Sn2Ge3SSe4 in R3m, under biaxial strain of -1.2% in the (10-10) plane by hybrid DFT (HSE06) → lattice parameter c 52.15 Å, ρ_calc 5.544 g/cm³, mean nearest-neighbour (NN) spacing 2.684 Å, minimum first-shell coordination distance d_min of Se 2.643 Å, distance from selenium to the furthest atom in its first coordination sphere 3.065 Å, strain perpendicular to the (10-10) plane 0.977 %
Hf2ScN in P6_3/mmc, under biaxial strain of -1.5% in the (10-10) plane by DFT (r2SCAN) → lattice parameter c 15.42 Å, ρ_calc 10.03 g/cm³, mean nearest-neighbour (NN) spacing 2.469 Å, minimum first-shell coordination distance d_min of Hf 2.236 Å, distance from hafnium to the furthest atom in its first coordination sphere 2.264 Å, strain perpendicular to the (10-10) plane 0.824 %